First-principles data

formula; symmetry; theory; reflectivity (450 nm) [%]; reflectivity (550 nm) [%]; reflectivity (633 nm) [%]; reflectivity (650 nm) [%]
NbW2; P-3m1; DFT (r2SCAN); 53; 55; 59; 60
Ca3Mg4Cu2; C2/m; DFT (r2SCAN); 71; 78; 79; 79
MoRh5Pt6; #71; DFT (r2SCAN); 73; 75; 77; 77
C36 ThMg2; #194; DFT (r2SCAN); 75; 76; 74; 74
La2GaAl7; #115; DFT (r2SCAN); 64; 59; 61; 61
Y4GeSb2Te; #10; r2SCAN+rVV10; 34; 38; 40; 40
Y2RuCu; #123; DFT (r2SCAN); 49; 57; 56; 56
Nb5Cu; #65; DFT (r2SCAN); 57; 62; 67; 68
Pt4Cu3Ge; #139; DFT (r2SCAN); 56; 56; 58; 58
Nb4W5Mo; P4/mmm; DFT (r2SCAN); 54; 56; 59; 60
Y3Ni2Si3; Cmcm; DFT (r2SCAN); 41; 46; 44; 45
LaMg2AgAu4; #166; DFT (r2SCAN); 59; 67; 69; 68